Computed values

Se₅S₄ [No. 1] / rev-vdW-DF2 (remark: doubtful: it includes the strain energy of another functional's geometry) / alloy formation energy referenced to the P3221 phases of selenium and sulfur 34.73 meV per atom